* hexagonal K2SiF6 (P63mc): r²SCAN optical permittivity ε_opt 1.91, ionic permittivity 3.62, optical refractive index 1.38, optical anisotropy Δn 0.007, below-bandgap Fresnel reflectance 0.026, electronic polarisability 6.91 Å³ per formula unit [experiment: K2SiF6 (I1_1 type, Fm-3m): refractive index = 1.3391 (at 589 nm)]
* iodosyl sulfate (C2/c, no. 15): HSE06 optical permittivity ε_opt 4.38, optical refractive index 2.09, optical anisotropy Δn 0.631, below-bandgap Fresnel reflectance 0.125, electronic polarisability 18.1 Å³ per formula unit
* BiSb3Te6 (Cm, no. 8): r2SCAN and r2SCAN+rVV10 optical permittivity ε_opt 33.2, ionic permittivity 88.8, optical refractive index 5.77, optical anisotropy Δn 1.407, below-bandgap Fresnel reflectance 0.496, electronic polarisability 73.0 Å³ per formula unit
* Hf3Pd4Sb4 (I-42m, no. 121): r²SCAN optical permittivity ε_opt 16.7, ionic permittivity 2.88, optical refractive index 4.09, optical anisotropy Δn 0.037, below-bandgap Fresnel reflectance 0.368, electronic polarisability 49.9 Å³ per formula unit
* YIG (YIG): HSE06 optical permittivity ε_opt 4.60, optical refractive index 2.15, optical anisotropy Δn 0.000, below-bandgap Fresnel reflectance 0.133, electronic polarisability 31.0 Å³ per formula unit [experiment: electronic permittivity = 5 (garnet, approximate value), refractive index = 2.22 (single crystal, at 1153 nm)]
* MgZn2(AsO4)2 (P2_1/c, no. 14): HSE06 optical permittivity ε_opt 2.83, optical refractive index 1.68, optical anisotropy Δn 0.052, below-bandgap Fresnel reflectance 0.064, electronic polarisability 15.5 Å³ per formula unit
* Gd3(BO3)2F3 (C2/c): r2SCAN and HSE06 optical permittivity ε_opt 3.12, ionic permittivity 9.70, optical refractive index 1.77, optical anisotropy Δn 0.051, below-bandgap Fresnel reflectance 0.077, electronic polarisability 16.0 Å³ per formula unit
* SrLa2O4 (Fd-3m, no. 227): HSE06 optical permittivity ε_opt 3.36, optical refractive index 1.83, optical anisotropy Δn 0.000, below-bandgap Fresnel reflectance 0.086, electronic polarisability 14.4 Å³ per formula unit